amorphous SiO2 with 2.1 OSiMe3 and 2.1 OH per nm², O atom (in O4Ru; bonded to Ru, and to C of the surface) of reacted RuO4 (turned into CH3O4Ru (with CH3 from the slab, on Si)), surface coverage 0.69 nm⁻² / r2SCAN ΔSCF on r2SCAN+rVV10 geometries (remark: its lab check passed, but had no case like this; one small patch, and a learned potential made the glass; the surface is metastable, as it has a lower form; other products may be lower) / core-level O 1s binding energy (from the vacuum level of the adsorbate-free surface, calibrated to one measured line): 536.98 eV / core-level O 1s binding-energy shift (relative to the substrate's own line): -0.60 eV / initial-state part of the O 1s shift (relative to the substrate's own line): 0.48 eV / final-state (screening) part of the O 1s shift (relative to the substrate's own line): -1.08 eV